First-principles data

- Pd₄Pt₄In (No. 139): AM05 (remark: doubtful: it includes the strain energy of another functional's geometry) energy relative to the composition-weighted average of Pt₈In and Pd₈In in their I4/mmm forms -30.50 meV atom⁻¹